{"formula": "Zn/Hf co-substituted AlN in the layered hexagonal phase, kept flat, with cation-site fractions of 12.5% and 12.5%, respectively", "case": "relaxed lattice parameters and positions (zero stress), one Al36Zn6Hf6N48 SQS, no configurational averaging", "xc": "HSE06 on r2SCAN+rVV10 geometries", "remark": "not checked against measurements", "relative energy (wurtzite phase = 0) [meV per formula unit]": 162.4}